First-principles data

Q: What does r2SCAN+D3(BJ)-ATM give for a 2D sheet of WMo₃Se₄Te₄ [Cm, no. 8] (N = 2 layers) (remark: doubtful)?
A: The ionisation energy is 5.66 eV.

Task: estimate the PBEsol result for a substitutional Ti impurity at the Y site (TiY) in Y₂ScGa₉ [P4/mmm, no. 123] (1/4 substitution) (remark: doubtful).
Answer: ΔE_sub 0.98 eV

Q: What does LDA give for a 2D sheet of ScI₃ [R3̄, no. 148] (N = 3 layers)?
A: The E_vac − E_CBM is 4.39 eV.

Task: estimate the LDA result for alpha-Ti(101̄1) surface (6.6-Å-thick slab).
Answer: workfunction 4.12 eV
In the lab, Ti (P63/mmc) shows a work function of 4.3 eV.